DFT results

r²SCAN+rVV10 predicts that 3R-GaSe has a magnetic moment per atom of 0.00 Bohr magnetons per atom. r²SCAN+U gives Ba2CrMoO6 (space group I4/mmm) a magnetic moment per atom of 0.00 Bohr magnetons per atom. r²SCAN0 predicts that Sr7CuZr8B16O48 (space group P1, No. 1) (remark: the magnetic order is undecided) has a magnetic moment per atom of 0.01 Bohr magnetons per atom. DFT-r2SCAN predicts that the Na-Y-Zn compound NaYZn17 (space group R3m, No. 160) has a magnetic moment per atom of 0.00 Bohr magnetons per atom.